Formula; Symmetry; System; experiment; Method; Remark; Result
trigonal HfB2; P-3m1; Mg atom occupying a Hf lattice site (MgHf), 1-in-18 replacement; -; rev-vdW-DF2; doubtful: it includes the strain energy of another functional's geometry; substitutional energy 3.33 eV
monoclinic Sc3In2Te6; C2/m; Cd atom occupying an In lattice site (CdIn), 1-in-6 replacement; -; DFT-LDA; doubtful: it includes the strain energy of another functional's geometry; substitutional energy 0.29 eV
tetragonal Ti3Ni2Zn; P4/mmm; -; -; PET-OMat-S (machine-learned potential); -; atomic volume 14.2 Å³ per atom
tetragonal AgCu2I4; I-4; Te atom occupying an I lattice site (TeI), 1-in-20 replacement; -; GGA-PBEsol; -; DOS within ~0.4 eV of EF 0.680 states/eV per atom
monoclinic Na2Li2RuO4; C2/m; Hg atom occupying a Li lattice site (HgLi), 1-in-6 replacement; -; HISS; not the ground state; "calculated HOMO-LUMO gap 1.485 eV; total spin moment per cell 5 μB; largest atomic spin magnetic moment 1.348 μB"
monoclinic In6P5As; C2; -; -; GGA-PBEsol; -; "polycrystalline P-wave velocity 4.656 km s⁻¹; transverse acoustic velocity vT in polycrystalline form 2.522 km s⁻¹; Debye characteristic temperature from elastic data 283.5 K"
trigonal BaMnPtO6; P312; (11-20)-oriented surface, film thickness 10.2 Å; -; TASK; -; E_vac − E_VBM 5.80 eV
Ga2Te5; -; 2D sheet; -; N12; -; EA 3.74 eV
tetragonal ScRu4Sn3; I4/mmm; (100)-oriented surface, film thickness 11.2 Å; -; r2SCAN meta-GGA; -; surface energy σ 1.65 J/m²
tetragonal Na2TlPS4; I-42m; (100)-oriented surface, film thickness 7.0 Å; -; SOGGA; -; calculated minimum direct band gap 2.505 eV
tetragonal V3W5; P4/mmm; (110)-oriented surface, film thickness 4.4 Å; -; HISS; doubtful: it includes the strain energy of another functional's geometry; surface energy σ 3.74 J/m²
tetragonal InAl2NP2; I-4m2; neutral Li interstitial defect (Li(i)), 30-atom cell, chemical potentials of the pure elements; -; GGA-PBEsol; -; formation energy -0.14 eV
Mg3Pt4Zn; C2/m; -; -; r2SCAN meta-GGA; -; "unit-cell parameter a 5.866 Å; lattice constant b 5.864 Å; c-axis lattice parameter 7.604 Å"
tetragonal Pd5AuCu2; I4/mmm; Cd atom occupying a Cu lattice site (CdCu), doped with 12.5% cadmium; -; vdW-DF-cx; -; DOS within ~0.4 eV of EF 0.859 states/eV per atom
SnGeIn4Te8; C2/m; -; -; HISS; doubtful: the cells may differ in a second way, such as a distortion that only some of them made, so their differences needn't come from the stated change; calculated energy band gap 0.00 eV
monoclinic InAl2B3N6; Cm; neutral B interstitial (B(i)), 36-atom cell, chemical potentials of the pure elements; -; r2SCAN meta-GGA; -; formation energy 2.29 eV
tetragonal VMoRu; P4/nmm; (100)-oriented surface, film thickness 4.5 Å; -; r2SCAN+D3(BJ); doubtful; "DOS within ~0.2 eV of EF 0.976 states/eV per atom; spin polarization near the Fermi level 22.75 %; largest atomic spin magnetic moment 1.753 μB"
tetragonal Mn4Al13Si4; I-4m2; -; -; r2SCAN meta-GGA; doubtful: the run may have ended in a false, metastable or unconverged electronic or spin state; largest atomic spin magnetic moment 0.697 μB
monoclinic Mg3HfIn4; C2/m; Zn atom occupying an In lattice site (ZnIn), 1-in-16 replacement; -; HSE06 hybrid DFT; -; DOS within ~0.4 eV of EF 0.387 states/eV per atom
monoclinic Ru2NiCuAl4; Cm; Co atom occupying a Ni lattice site (CoNi), 1-in-4 replacement; -; GGA-PBEsol; -; DOS within ~0.4 eV of EF 0.377 states/eV per atom
D019 Fe3Ga; -; -; Fe3Ga (Fm-3m): ordered moment = 2.18 μB (for Fe, 298 K, site D); r2SCAN meta-GGA; -; "total spin moment per cell 44.53 μB; largest atomic spin magnetic moment 2.634 μB"
rhombohedral BaRhF6; R-3m; O atom occupying a F lattice site (OF), doped with 8.33% oxygen; -; r2SCAN meta-GGA; doubtful: the cells may differ in a second way, such as a distortion that only some of them made, so their differences needn't come from the stated change; "DOS within ~0.4 eV of EF 0.180 states/eV per atom; spin polarization near the Fermi level -78.50 %"
hexagonal Ca2Mg3Ag; P63/mmc; (10-10)-oriented surface, film thickness 10.5 Å; -; GGA-PBEsol; -; work function 3.10 eV
tetragonal Cr4Ru; I4/m; (100)-oriented surface, film thickness 9.6 Å; -; r2SCAN meta-GGA; -; DOS within ~0.2 eV of EF 0.939 states/eV per atom